First-principles data

Formula & Space group & Case & Theory & Result \\
\hline
CuSb$_2$GaS$_5$ & P3m1, #156 & - & rVV10 & density of states within about 0.2 eV of the Fermi level 0.173 states/eV per atom \\
Ga$_2$AlNP$_2$ & Imm2, #44 & at 20 GPa & PBEsol & calculated smallest direct gap 0.541 eV \\
LaLi$_{4}$Rb & P6/mmm & -1% uniaxial strain along [0001] & PBEsol & mean transverse strain 0.176 % \\
ScCuCr$_3$O$_8$ & P6$_3$mc, #186 & - & PBE+U & lattice constant a 5.906 Å; lattice constant c 9.546 Å \\